1. diamond cubic Si [Fd-3m], Te on Si's site next to a vacancy of Si, charge -1, spin 1/2, about Cs symmetry, nucleus: Si with 4 Si at 2.36 Å, 4.01 Å from the atom with the most spin, mean of 2 alike: DD-PBE0 on HSE06 geometries net spin on the atom (in its Voronoi cell) 0.018 electrons